Calculated properties

When orthorhombic Ag5Cl3IBr in Imm2 is calculated with PBE+D3(BJ) (remark: doubtful: it includes the strain energy of another functional's geometry), the formation energy is -0.4 eV per atom.

When monoclinic AlGaNAs in Pm is calculated with PBEsol, the formation energy is -0.5 eV per atom.

When ZrFe6Ge6 in P6/mmm is calculated with LDA (remark: doubtful: it includes the strain energy of another functional's geometry), the formation energy is -0.4 eV per atom.

We ran rev-vdW-DF2 on Sb2SeTe2 in R3m and found that its formation energy is -0.2 eV per atom.

We ran WC on a sheet of CrSiTeS2 (remark: not the ground state; doubtful: it includes the strain energy of another functional's geometry) and found that its formation energy is -0.4 eV per atom.

When monoclinic VMo2WSO7 in Cm is calculated with rVV10 (remark: doubtful: it includes the strain energy of another functional's geometry), the formation energy is -1.9 eV per atom.

We ran LDA on rhombohedral B2NP in R3m (remark: doubtful: it includes the strain energy of another functional's geometry) and found that its formation energy is -0.4 eV per atom.

We ran PBEsol+D3(BJ) on orthorhombic SnSiO4 in Pmmm and found that its formation energy is -2.0 eV per atom.